Relaxed structures from a DFT study of the reaction O-H* + BCl3 → O-BCl2* + HCl (first ligand exchange) on hydroxylated monoclinic HfO2(-111), with 2.3 terminal OH, 2.3 bridging OH and 2.3 H2O per nm²

They can include metastable forms, forms that only their symmetry keeps from distorting, and reference structures, such as a clean host or a free molecule. Many lattices were held, and may come from another functional. Learned potentials proposed many of the starting structures, and made any amorphous part.

A slab (1 B, 3 Cl, 24 H, 36 Hf and 84 O atoms), relaxed in r2SCAN+rVV10 with the first 54 atoms held:
148
Lattice="11.8704 0 0 -4.9449 11.0328 0 0 0 27.5" pbc="T T F"
H 5.781 0.335 6.001
H 0.175 4.016 6.001
H 6.436 7.677 6
H 2.74 1.61 6.149
H 3.403 8.965 6.148
O 3.085 2.509 6.249
H 2.27 3.106 6.204
H 9.008 5.277 6.155
H 8.532 6.772 6.205
O 3.746 9.864 6.249
H 2.931 10.46 6.204
O -2.521 6.178 6.25
O 6.57 0.337 6.549
O 7.226 7.679 6.548
O 0.965 4.016 6.55
H 7.351 2.435 6.778
H 1.745 6.111 6.779
H -3.86 9.795 6.774
O 7.866 3.129 7.224
O 2.26 6.805 7.224
O -3.345 10.486 7.223
O 10.631 0.476 7.784
O 5.025 4.154 7.785
O -0.58 7.831 7.784
O 4.208 0.469 7.934
O -1.397 4.146 7.936
O 4.867 7.824 7.935
Hf 9.511 2.274 8.338
Hf 3.906 5.952 8.338
Hf -1.699 9.63 8.337
Hf 3.778 2.548 8.42
Hf -1.828 6.225 8.42
Hf 4.438 9.903 8.42
O 8.237 0.675 8.486
O 2.632 4.353 8.487
O -2.974 8.031 8.483
Hf 6.253 0.118 8.597
O 1.75 1.951 8.561
Hf 0.649 3.796 8.598
O 8.016 5.628 8.565
Hf 6.913 7.473 8.598
O 2.41 9.307 8.561
Hf 0.501 0.396 8.899
Hf 6.766 4.074 8.9
Hf 1.161 7.751 8.899
O 5.815 2.093 9.198
O 0.21 5.771 9.199
O 6.476 9.449 9.198
O -0.583 2.231 9.48
O 5.682 5.909 9.48
O 0.077 9.586 9.479
O 8.479 3.11 9.806
O 2.873 6.789 9.806
O -2.731 10.466 9.805
O 3.742 2.863 10.455
O -1.861 6.532 10.458
O 4.406 10.204 10.458
O 6.618 0.161 10.835
O 1.013 3.85 10.831
O 7.283 7.54 10.85
O 0.205 0.284 11.026
O 6.468 3.975 11.025
O 0.862 7.645 11.021
Hf 5.46 2.005 11.358
Hf -0.139 5.673 11.357
Hf 6.117 9.351 11.355
O 4.203 0.416 11.58
Hf -0.27 2.301 11.605
O -1.406 4.092 11.576
Hf 5.999 5.988 11.642
O 4.862 7.768 11.578
Hf 0.392 9.646 11.606
O 9.65 1.676 11.824
Hf 8.507 3.488 11.806
O 4.051 5.368 11.837
Hf 2.908 7.163 11.818
O -1.576 9.045 11.814
Hf -2.693 10.854 11.797
Hf 8.386 0.097 12.033
Hf 2.79 3.786 12.038
Hf -2.808 7.445 12.043
O 1.767 1.821 12.364
O 8.03 5.49 12.377
O 2.426 9.159 12.382
O 7.231 1.938 12.557
O 1.634 5.617 12.571
O -3.979 9.301 12.623
O 4.494 2.914 12.938
O -1.097 6.585 12.943
O 5.161 10.226 12.953
O -0.239 2.698 13.605
O 0.399 9.995 13.612
O 6.045 6.404 13.662
O 8.83 3.554 13.923
O -2.377 10.932 13.912
O 3.25 7.235 13.964
O 8.023 0.011 14.155
O 2.429 3.674 14.19
O -3.167 7.365 14.183
Hf 1.47 1.735 14.478
Hf 7.751 5.375 14.504
Hf 2.136 9.066 14.506
Hf -3.615 9.361 14.723
O 0.195 0.175 14.76
Hf 7.581 1.97 14.774
O 6.491 3.797 14.822
Hf 2.003 5.663 14.799
O 0.887 7.507 14.82
O 5.581 1.407 14.875
O 0.019 5.103 14.936
Hf 4.467 3.232 14.987
Hf -1.139 6.905 14.989
Hf 5.124 10.631 14.967
Hf -1.273 3.517 15.094
Hf -0.616 10.859 15.08
Hf 4.993 7.2 15.201
O 6.365 8.802 15.155
O 9.628 1.639 15.422
O 4.05 5.282 15.433
O -1.635 8.985 15.474
O 9.495 5.293 15.61
O 3.89 9.034 15.573
O 3.174 1.593 15.662
O 6.727 6.226 16.145
O 0.398 2.651 16.165
O 1.036 10.02 16.173
H 0.911 3.341 16.619
H 1.553 10.741 16.589
O 7.254 1.571 16.796
O 1.726 5.504 16.849
H 1.988 0.366 16.955
O -3.437 10.547 16.961
H 5.899 2.429 17.149
O 5.088 3.033 17.131
O -0.433 6.922 17.13
H 0.416 6.366 17.173
O 5.573 10.576 17.209
H -0.154 7.831 17.314
H 6.526 10.749 17.331
H 8.03 1.598 17.367
H 2.517 5.561 17.396
H 5.418 3.851 17.547
B 6.854 6.472 17.478
H 5.434 9.662 17.521
H -2.994 9.954 17.587
Cl 5.03 7.373 17.896
Cl 8.172 7.71 17.939
Cl 6.975 5.027 18.613

A slab (1 B, 2 Cl, 23 H, 36 Hf and 84 O atoms), relaxed in r2SCAN+rVV10 with the first 54 atoms held:
146
Lattice="11.8704 0 0 -4.9449 11.0328 0 0 0 27.5" pbc="T T F"
H 5.781 0.335 6.001
H 0.175 4.016 6.001
H 6.436 7.677 6
H 2.74 1.61 6.149
H 3.403 8.965 6.148
O 3.085 2.509 6.249
H 2.27 3.106 6.204
H 9.008 5.277 6.155
H 8.532 6.772 6.205
O 3.746 9.864 6.249
H 2.931 10.46 6.204
O -2.521 6.178 6.25
O 6.57 0.337 6.549
O 7.226 7.679 6.548
O 0.965 4.016 6.55
H 7.351 2.435 6.778
H 1.745 6.111 6.779
H -3.86 9.795 6.774
O 7.866 3.129 7.224
O 2.26 6.805 7.224
O -3.345 10.486 7.223
O 10.631 0.476 7.784
O 5.025 4.154 7.785
O -0.58 7.831 7.784
O 4.208 0.469 7.934
O -1.397 4.146 7.936
O 4.867 7.824 7.935
Hf 9.511 2.274 8.338
Hf 3.906 5.952 8.338
Hf -1.699 9.63 8.337
Hf 3.778 2.548 8.42
Hf -1.828 6.225 8.42
Hf 4.438 9.903 8.42
O 8.237 0.675 8.486
O 2.632 4.353 8.487
O -2.974 8.031 8.483
Hf 6.253 0.118 8.597
O 1.75 1.951 8.561
Hf 0.649 3.796 8.598
O 8.016 5.628 8.565
Hf 6.913 7.473 8.598
O 2.41 9.307 8.561
Hf 0.501 0.396 8.899
Hf 6.766 4.074 8.9
Hf 1.161 7.751 8.899
O 5.815 2.093 9.198
O 0.21 5.771 9.199
O 6.476 9.449 9.198
O -0.583 2.231 9.48
O 5.682 5.909 9.48
O 0.077 9.586 9.479
O 8.479 3.11 9.806
O 2.873 6.789 9.806
O -2.731 10.466 9.805
O 4.417 10.22 10.447
O 3.732 2.847 10.458
O -1.858 6.545 10.452
O 6.616 0.181 10.84
O 1.012 3.839 10.83
O 7.287 7.531 10.84
O 0.206 0.296 11.02
O 6.469 3.966 11.02
O 0.856 7.642 11.028
Hf -0.136 5.673 11.349
Hf 5.452 2 11.35
Hf 6.131 9.353 11.354
O 4.205 0.413 11.592
Hf -0.273 2.298 11.606
O -1.408 4.087 11.559
Hf 5.998 5.98 11.609
O 4.865 7.766 11.556
Hf 0.397 9.658 11.651
O 9.643 1.687 11.839
Hf 8.512 3.499 11.801
O 4.047 5.355 11.817
Hf 2.906 7.158 11.8
Hf -2.688 10.857 11.82
O -1.554 9.048 11.865
Hf 8.396 0.091 12.018
Hf 2.783 3.778 12.047
Hf -2.814 7.456 12.037
O 2.442 9.168 12.335
O 1.744 1.821 12.39
O 8.03 5.49 12.368
O 7.219 1.95 12.594
O 1.634 5.596 12.565
O -3.951 9.322 12.567
O 4.501 2.911 12.931
O -1.134 6.518 12.932
O 5.143 10.223 12.927
O -0.259 2.716 13.631
O 6.036 6.375 13.614
O 0.455 10.031 13.667
O 8.811 3.565 13.924
O 3.269 7.239 13.907
O 2.632 0.008 14.042
O 8.044 0.008 14.15
O 2.441 3.67 14.218
O -3.199 7.353 14.173
Hf 1.407 1.738 14.504
Hf 7.762 5.423 14.497
Hf 2.18 9.032 14.459
O 0.179 0.167 14.63
O 0.873 7.472 14.627
Hf 7.549 1.967 14.72
O 6.496 3.841 14.843
Hf 2.004 5.693 14.798
Hf -3.59 9.37 14.769
O 5.544 1.43 14.976
Hf 4.534 3.351 14.953
Hf -1.112 6.907 14.952
O 6.316 8.802 14.982
Hf 5.122 10.597 14.961
Hf -1.312 3.531 15.114
O 0.052 5.072 15.061
Hf 5.017 7.216 15.106
O -1.557 8.915 15.294
Hf -0.564 10.781 15.26
O 4.069 5.324 15.387
O 9.502 1.666 15.491
O 9.48 5.303 15.624
O 3.919 8.989 15.6
O 3.018 1.717 15.927
O 1.217 9.901 16.069
O 0.223 2.501 16.186
O 6.669 6.324 16.163
H 7.192 6.921 16.713
O 1.934 6.208 16.792
O -3.779 9.551 16.801
O 7.153 2.009 16.943
H 0.727 2.81 16.957
H 1.408 9.932 17.009
H 11.08 0.697 17.108
B 3.455 2.311 17.117
O 4.599 2.975 17.076
O -0.465 7.064 17.097
H 6.774 10.28 17.103
O 5.882 10.793 17.053
H 6.244 2.331 17.184
H 0.499 6.738 17.156
H -2.997 9.745 17.342
H 2.562 5.834 17.416
H -0.482 7.991 17.381
H 7.782 2.255 17.627
Cl -0.901 10.649 17.813
Cl 2.301 2.495 18.494

A slab (1 B, 2 Cl, 23 H, 36 Hf and 84 O atoms), relaxed in r2SCAN+rVV10 with the first 54 atoms held:
146
Lattice="11.8704 0 0 -4.9449 11.0328 0 0 0 27.5" pbc="T T F"
H 5.781 0.335 6.001
H 0.175 4.016 6.001
H 6.436 7.677 6
H 2.74 1.61 6.149
H 3.403 8.965 6.148
O 3.085 2.509 6.249
H 2.27 3.106 6.204
H 9.008 5.277 6.155
H 8.532 6.772 6.205
O 3.746 9.864 6.249
H 2.931 10.46 6.204
O -2.521 6.178 6.25
O 6.57 0.337 6.549
O 7.226 7.679 6.548
O 0.965 4.016 6.55
H 7.351 2.435 6.778
H 1.745 6.111 6.779
H -3.86 9.795 6.774
O 7.866 3.129 7.224
O 2.26 6.805 7.224
O -3.345 10.486 7.223
O 10.631 0.476 7.784
O 5.025 4.154 7.785
O -0.58 7.831 7.784
O 4.208 0.469 7.934
O -1.397 4.146 7.936
O 4.867 7.824 7.935
Hf 9.511 2.274 8.338
Hf 3.906 5.952 8.338
Hf -1.699 9.63 8.337
Hf 3.778 2.548 8.42
Hf -1.828 6.225 8.42
Hf 4.438 9.903 8.42
O 8.237 0.675 8.486
O 2.632 4.353 8.487
O -2.974 8.031 8.483
Hf 6.253 0.118 8.597
O 1.75 1.951 8.561
Hf 0.649 3.796 8.598
O 8.016 5.628 8.565
Hf 6.913 7.473 8.598
O 2.41 9.307 8.561
Hf 0.501 0.396 8.899
Hf 6.766 4.074 8.9
Hf 1.161 7.751 8.899
O 5.815 2.093 9.198
O 0.21 5.771 9.199
O 6.476 9.449 9.198
O -0.583 2.231 9.48
O 5.682 5.909 9.48
O 0.077 9.586 9.479
O 8.479 3.11 9.806
O 2.873 6.789 9.806
O -2.731 10.466 9.805
O 3.731 2.839 10.455
O -1.863 6.538 10.456
O 4.41 10.213 10.452
O 6.615 0.166 10.832
O 1.006 3.839 10.828
O 7.285 7.527 10.845
O 0.206 0.292 11.019
O 6.471 3.969 11.019
O 0.858 7.643 11.021
Hf 5.462 1.995 11.349
Hf -0.144 5.67 11.352
Hf 6.126 9.355 11.357
O 4.21 0.412 11.611
Hf -0.275 2.295 11.605
O -1.408 4.086 11.584
Hf 6.001 5.977 11.614
O 4.869 7.767 11.582
Hf 0.4 9.645 11.621
O 9.644 1.683 11.829
Hf 8.504 3.485 11.812
O 4.043 5.361 11.804
Hf 2.906 7.159 11.803
O -1.559 9.045 11.846
Hf -2.691 10.851 11.815
Hf 8.388 0.096 12.031
Hf 2.777 3.787 12.029
Hf -2.815 7.453 12.046
O 1.748 1.814 12.387
O 8.031 5.484 12.388
O 2.442 9.161 12.354
O 7.22 1.937 12.574
O 1.63 5.607 12.557
O -3.954 9.317 12.577
O 4.514 2.951 12.915
O -1.119 6.546 12.938
O 5.151 10.248 12.931
O -0.254 2.691 13.63
O 6.025 6.337 13.629
O 0.432 9.969 13.638
O 8.803 3.549 13.944
O 3.261 7.221 13.925
O -2.326 11.016 14.026
O 2.432 3.674 14.179
O -3.187 7.353 14.187
O 3.08 11.023 14.168
Hf 1.412 1.74 14.504
Hf 7.753 5.397 14.518
Hf 2.176 9.026 14.484
O 0.202 0.151 14.694
O 0.879 7.476 14.696
Hf 7.554 1.947 14.799
Hf 2.002 5.675 14.803
Hf -3.601 9.352 14.788
O 5.513 1.4 14.859
Hf 4.517 3.321 14.918
O 6.495 3.816 14.896
O 0.037 5.07 15.014
Hf -1.118 6.894 14.969
O 6.303 8.783 14.954
Hf 5.122 10.592 14.963
Hf -1.307 3.516 15.113
Hf 5.014 7.196 15.117
Hf -0.559 10.772 15.151
O 4.063 5.285 15.409
O -1.563 8.93 15.394
O 9.576 1.633 15.453
O 9.484 5.298 15.631
O 3.915 8.98 15.611
O 3.084 1.792 15.864
O 1.15 9.892 16.132
O 0.262 2.523 16.18
O 6.67 6.333 16.174
H 7.191 6.954 16.703
H 1.612 10.543 16.686
O 7.152 1.65 16.817
O 1.89 6.043 16.817
O -3.846 9.401 16.836
H 0.802 2.876 16.91
H 11.079 0.64 17.148
O 4.795 2.793 17.1
O -0.429 7.033 17.107
H 6.71 10.202 17.148
O 5.849 10.746 17.083
B 3.606 2.002 17.186
H 5.69 2.324 17.168
H 0.497 6.595 17.159
H -0.262 7.974 17.262
H 7.886 1.705 17.438
H 2.492 5.621 17.437
H -3.073 9.517 17.399
Cl 4.01 0.184 17.832
Cl 2.396 2.778 18.38

A slab (1 B, 2 Cl, 23 H, 36 Hf and 84 O atoms), relaxed in r2SCAN+rVV10 with the first 54 atoms held:
146
Lattice="11.8704 0 0 -4.9449 11.0328 0 0 0 27.5" pbc="T T F"
H 5.781 0.335 6.001
H 0.175 4.016 6.002
H 6.436 7.677 6
H 2.74 1.61 6.149
H 3.403 8.965 6.148
O 3.085 2.509 6.249
H 2.27 3.106 6.204
H 9.008 5.277 6.155
H 8.532 6.772 6.204
O 3.746 9.864 6.249
H 2.93 10.46 6.204
O -2.521 6.178 6.25
O 6.57 0.337 6.549
O 7.226 7.679 6.548
O 0.964 4.016 6.55
H 7.351 2.435 6.778
H 1.745 6.111 6.779
H -3.86 9.795 6.774
O 7.866 3.129 7.224
O 2.26 6.805 7.224
O -3.345 10.486 7.223
O 10.631 0.476 7.784
O 5.026 4.154 7.785
O -0.58 7.831 7.784
O 4.208 0.469 7.934
O -1.398 4.146 7.936
O 4.867 7.824 7.936
Hf 9.511 2.274 8.338
Hf 3.906 5.952 8.338
Hf -1.699 9.63 8.337
Hf 3.778 2.548 8.42
Hf -1.828 6.225 8.42
Hf 4.438 9.903 8.42
O 8.237 0.675 8.486
O 2.632 4.353 8.487
O -2.974 8.031 8.483
Hf 6.253 0.118 8.598
O 1.75 1.951 8.561
Hf 0.649 3.796 8.598
O 8.016 5.628 8.565
Hf 6.913 7.473 8.598
O 2.41 9.307 8.561
Hf 0.501 0.396 8.9
Hf 6.766 4.074 8.9
Hf 1.161 7.751 8.899
O 5.815 2.093 9.198
O 0.21 5.771 9.199
O 6.476 9.449 9.198
O -0.583 2.231 9.48
O 5.682 5.909 9.48
O 0.077 9.586 9.479
O 8.479 3.11 9.806
O 2.873 6.789 9.806
O -2.731 10.466 9.805
O 4.421 10.226 10.446
O 3.733 2.849 10.456
O -1.858 6.55 10.455
O 6.617 0.181 10.84
O 1.012 3.841 10.83
O 7.29 7.533 10.841
O 0.206 0.295 11.022
O 6.47 3.969 11.019
O 0.855 7.643 11.028
Hf 5.454 2 11.346
Hf -0.139 5.675 11.35
Hf 6.133 9.352 11.355
O 4.862 7.766 11.538
O 4.205 0.414 11.591
Hf -0.272 2.298 11.607
O -1.409 4.087 11.553
Hf 5.998 5.985 11.605
Hf 0.396 9.658 11.651
Hf 8.513 3.502 11.799
O 4.05 5.358 11.825
Hf 2.906 7.16 11.798
Hf -2.689 10.858 11.822
O 9.646 1.686 11.851
O -1.553 9.049 11.869
Hf 8.397 0.088 12.017
Hf 2.781 3.78 12.044
Hf -2.814 7.458 12.045
O 2.44 9.168 12.334
O 1.747 1.823 12.389
O 8.029 5.492 12.368
O 7.219 1.952 12.591
O 1.634 5.599 12.564
O -3.947 9.321 12.574
O 4.506 2.917 12.925
O -1.136 6.515 12.939
O 5.13 10.195 12.929
O -0.249 2.739 13.625
O 6.059 6.421 13.603
O 0.453 10.032 13.669
O 8.805 3.574 13.92
O 3.274 7.239 13.907
O 2.639 0.017 14.044
O 8.045 0.012 14.149
O 2.443 3.674 14.21
O -3.195 7.358 14.188
Hf 1.405 1.737 14.505
Hf 7.768 5.433 14.496
Hf 2.183 9.033 14.457
O 0.159 0.179 14.56
O 0.874 7.472 14.622
Hf 7.549 1.971 14.713
Hf 2.006 5.695 14.796
Hf -3.587 9.387 14.786
Hf 4.528 3.341 14.941
O 6.499 3.843 14.866
O 5.543 1.431 14.965
Hf -1.111 6.908 14.962
O 6.338 8.806 15.037
Hf 5.125 10.603 14.961
Hf -1.31 3.536 15.11
O 0.059 5.076 15.076
Hf 5.02 7.226 15.097
O -1.554 8.916 15.318
Hf -0.563 10.781 15.262
O 4.072 5.322 15.389
O 9.501 1.675 15.483
O 9.484 5.296 15.621
O 3.921 8.996 15.594
O 3.034 1.756 15.923
O 1.218 9.893 16.067
O 0.22 2.494 16.182
O 6.619 6.279 16.168
O -3.687 9.903 16.75
H 6.352 5.565 16.76
O 1.95 6.239 16.786
O 7.154 1.98 16.935
H 0.727 2.795 16.955
H 1.412 9.934 17.006
O 5.878 10.861 17.037
H 10.997 0.783 17.078
B 3.476 2.336 17.119
O 4.627 2.993 17.081
O -0.454 7.058 17.101
H 6.823 10.438 17.083
H 6.242 2.279 17.192
H 0.517 6.745 17.151
H -2.928 9.994 17.342
H 2.558 5.841 17.416
H -0.481 7.983 17.391
H 7.778 2.118 17.653
Cl -0.821 10.74 17.834
Cl 2.309 2.547 18.485
